First-principles data

formula & space group & system & theory & remark & result \\
\hline
PdTi (010) & #11 & 9.0 Å thick & MS-PBEl & doubtful: it includes the strain energy of another functional's geometry & surface energy 1.90 J/m² \\
orthorhombic perovskite VCaO3 & - & bismuth atom occupying a calcium lattice site (Bi_Ca), site fraction 1/8 & PBEsol & doubtful & substitution energy 5.38 eV \\